Computed values

Task: estimate the DFT-r2SCAN result for Tm5Ni2In4 in Pbam.
Answer: average QTAIM charge of Tm 1.38 e, average QTAIM charge of Ni -1.37 e and average QTAIM charge of In -1.04 e

Q: What does DFT-r2SCAN give for ScHf₂NiCu₂Al₃ in Amm2?
A: The average QTAIM charge of Sc is 1.56 e, the average QTAIM charge of Hf is 1.45 e, the average QTAIM charge of Ni is -3.07 e, the average QTAIM charge of Cu is -2.25 e and the average QTAIM charge of Al is 1.04 e.

Q: What does DFT-r2SCAN give for La₃IrIn in P2₁/m?
A: The average QTAIM charge of La is 1.15 e, the average QTAIM charge of Ir is -1.93 e and the average QTAIM charge of In is -1.52 e.

Task: estimate the r2SCAN+rVV10 result for K₂Ag₂HfTe₄ in C222.
Answer: average QTAIM charge of K 0.83 e, average QTAIM charge of Ag 0.01 e, average QTAIM charge of Hf 1.71 e and average QTAIM charge of Te -0.85 e